We ran DFT (LDA) on a (100) film of BeZn2Te3 (t_film ≈ 8 Å, surface ∥ parent {110}_cubic) and found that its E_vac − E_VBM is 5.43 eV.

When a (11-20)-oriented PdNi6 surface in R-3m (3.8 Å slab) is calculated with DFT (PBEsol), the work function φ is 4.65 eV.

When B19 TiPd in Pmma is calculated with HSEsol, the electronic DOS in a window of about ±0.4 eV centered on the Fermi energy is 0.751 states/eV per atom.

When Cd2Zn3STe4 in R3m is calculated with hybrid DFT (HSE06), the cell parameter a is 4.361 Å, the unit-cell parameter c is 53.84 Å, the D_calc is 5.412 g/cm³, the ⟨d_NN⟩ is 2.609 Å and the minimum interatomic distance is 2.342 Å.

We ran r2SCAN+rVV10 on a neutral Rh vacancy in Zr4RuRh in P4/mmm (24-atom cell, from the pure elements) (remark: doubtful: it includes the strain energy of another functional's geometry) and found that its defect formation enthalpy ΔH_f is 2.46 eV.

When ZrAu in P4/mmm is calculated with MACE-MPA-0 (machine-learned potential), the average volume per atom is 19.8 Å³/atom.

When a (100)-oriented Mn3Co4Ga surface in I4/mmm (4.0 Å slab) is calculated with hybrid DFT (HSE06), the calculated energy band gap is 0.00 eV.

When a (100)-oriented AgHg2AlSe4 surface in I-42m (6.0 Å slab) is calculated with DFT (PBEsol), the conduction band minimum below the vacuum level is 4.17 eV.

When V4InC2As in P-6m2 is calculated with PET-OMat-S (machine-learned potential), the average volume per atom is 12.8 Å³/atom.

When a (110)-oriented Ag2Cu7 surface in Immm (8.4 Å slab) is calculated with DFT (r2SCAN), the work function φ is 4.63 eV.

We ran HSEsol on a (101)-oriented Ca5Ag4Zn surface in P4/mmm (7.2 Å slab) and found that its electronic DOS in a window of about ±0.2 eV centered on the Fermi energy is 0.469 states/eV per atom.

When a neutral missing S atom (6-fold site) in BaLaAgS3 in P21/m (vs. pure elements, 24 atoms/cell) is calculated with r2SCAN+D3(BJ), the defect formation enthalpy ΔH_f is 3.92 eV.

We ran BEEF-vdW on a (110)-oriented La5AgIn4 surface in P4/mmm (10.4 Å slab) (remark: doubtful: it includes the strain energy of another functional's geometry) and found that its γ_surf is 0.77 J/m^2.

When NbFe4Pt5 in P4/mmm is calculated with DFT (PBEsol), the lowest zone-centre optic mode frequency (negative when imaginary) is 47.08 cm-1.

When a (10-10)-oriented Hf3Zr3GaSb2 surface in P-62m (13.0 Å slab) is calculated with hybrid DFT (HSE06), the work function φ is 3.58 eV.

When Zn6S5Se in C222 is calculated with DFT (PBEsol), the Hill-averaged shear modulus G_H is 33.60 GPa, the Young's modulus (Voigt–Reuss–Hill average) is 87.91 GPa, the Poisson's ratio (Hill) is 0.308, the v_L (polycrystal) is 5.227 km s⁻¹, the transverse elastic wave velocity in the polycrystal is 2.752 km s⁻¹ and the θ_D from the mean sound velocity is 339.2 K.

We ran DFT (PBEsol) on substitutional Zr on the Y site in Ca4Y3ScTe8 in R-3m (1 in every 6 substituted) and found that its electronic DOS in a window of about ±0.4 eV centered on the Fermi energy is 0.446 states/eV per atom.

When AlB2-type YB2 is calculated with TM, the electronic DOS in a window of about ±0.4 eV centered on the Fermi energy is 0.335 states/eV per atom.

When a (100) film of Nb2In5 (about 10 Å thick, with Ga for the outermost In) is calculated with DFT (r2SCAN), the work function φ is 4.13 eV.

When substitutional Ti on the Hf site in HfNbZn2 in P4/mmm (1 in every 8 substituted) is calculated with DFT (r2SCAN), the substitution energy E_sub is -0.07 eV.

We ran DFT (r2SCAN) on a neutral Al-on-Ag antisite defect in Ta2AgAl3 in P63/mmc (36-atom host supercell) and found that its average outward displacement of the defect's nearest neighbors is 0.033 Å and its maximum host-atom displacement Δr_max is 0.067 Å.

When L12 TiAl3 is calculated with r2SCAN+rVV10, the electronic DOS in a window of about ±0.4 eV centered on the Fermi energy is 0.513 states/eV per atom.

When a neutral missing F atom (site 1 of 2) in Rb2PdAgF6 in I4/mmm (vs. pure elements, 30 atoms/cell) is calculated with hybrid DFT (HSE06) (remark: doubtful: it includes the strain energy of another functional's geometry), the defect formation enthalpy ΔH_f is 1.66 eV.

When a (100)-oriented RhCo2 surface in P4/nmm (5.2 Å slab) is calculated with hybrid DFT (HSE06), the electronic DOS in a window of about ±0.2 eV centered on the Fermi energy is 0.335 states/eV per atom, the spin polarization ratio near the Fermi energy is -24.07 % and the largest single-site spin moment (m_max) is 2.295 Bohr magnetons.

We ran DFT (LDA) on a sheet of FeRhSe2 in P-4m2 (2-layer stack) and found that its work function φ is 4.27 eV.

We ran DFT (r2SCAN) on Mg substituting for Sc (site 2 of 2) in Sc4ZrPd5 in P4/mmm (12.5% Mg) and found that its cell parameter a is 3.279 Å, its unit-cell parameter c is 16.55 Å, its average distance from the dopant site to its 8 nearest neighbors is 2.831 Å and its per-atom volume change ΔV/V_0 is -1.273 %.

We ran DFT (r2SCAN) on a (001)-oriented PuSi surface in Pnma (5.6 Å slab) and found that its electronic DOS in a window of about ±0.2 eV centered on the Fermi energy is 0.921 states/eV per atom, its spin polarization ratio near the Fermi energy is 96.88 % and its largest single-site spin moment (m_max) is 5.502 Bohr magnetons.

When Na2Li2ZrS4 in C2/m is calculated with DFT (PBEsol), the average volume per atom is 20.6 Å³/atom.

When Ni9HfTi8 in P31m is calculated with OFR2, the electronic DOS in a window of about ±0.4 eV centered on the Fermi energy is 1.146 states/eV per atom.

We ran PET-OMat-S (machine-learned potential) on substitutional Sn on the Mg site in MgZrRuRh in P4mm (1 in every 8 substituted) and found that its substitution energy E_sub is -0.78 eV.

We ran DFT (r2SCAN) on Y2Zn8InGa in Immm and found that its D_calc is 6.960 g/cm³, its ⟨d_NN⟩ is 2.648 Å, its cell parameter a is 5.157 Å, its unit cell dimension b is 8.425 Å, its unit-cell parameter c is 9.724 Å and its average distance from Ga to its 8 nearest neighbors is 2.723 Å.

We ran r2SCAN+SOC on a neutral Pd-on-Pt antisite in MgPtPdAu in Pmmm (32-atom cell) and found that its electronic DOS in a window of about ±0.4 eV centered on the Fermi energy is 0.550 states/eV per atom.